Simulation summary

## SiGeO4 [P1], at 2 GPa
DD-PBE0+SOC results
computed band gap: 8.66 eV

## AlB$_2$N$_3$ [No. 36], under an applied pressure of 4 GPa
PBEsol results
remark: without LO-TO splitting
highest zone-center phonon frequency: 1121 cm-1

## Pd$_2$AuSn [No. 225]
PBEsol results
lowest optical phonon at the zone centre (negative if imaginary): 118.8 cm⁻¹

## TiNi$_2$Pb [No. 225], fixed TiNi$_2$Sn cell
r2SCAN+rVV10 results
density of states within about 0.2 eV of the Fermi level: 0.565 states/eV per atom
mean Fermi velocity: 3.585 10⁵ m/s
largest spin moment on one atom: 0.000 μB

## BiGaS3 [P21/m]
PBEsol results
formation energy: -0.50 eV/atom

## WNbS4 [P-6m2]
r2SCAN+D3(BJ) results
formation energy: -1.12 eV/atom

## Zr$_4$Cu$_3$In [No. 123]
BEEF-vdW results
density of states within about 0.2 eV of the Fermi level: 1.121 states/eV per atom

## La$_5$YAu$_4$Li$_2$ [No. 107]
r2SCAN results
density of states within about 0.4 eV of the Fermi level: 0.918 states/eV per atom

## lanthanum dititanate (La$_2$Ti$_2$O$_7$) [No. 12]
GW (G0W0@r2SCAN) results
computed smallest direct gap: 6.168 eV
measured: La2Ti2O7 (monoclinic perovskite, P21): band gap 3.8 eV

## GaBiO$_4$ [No. 65], sheared by +6.75% between the [100] and [001] axes
r2SCAN results
remark: doubtful: differences from other cells or methods may come from unequal k-meshes, smearings or other settings
lowest optical phonon at the zone centre (negative if imaginary): 101.0 cm⁻¹

## RhPt$_2$Sn [No. 123], +2.4% strain along [110], no Poisson relaxation
HSE06 results
computed band gap: 0.00 eV

## fluorite-type strontium chloride
DD-r2SCANH results
computed band gap: 8.26 eV
measured: band gap 7.5 eV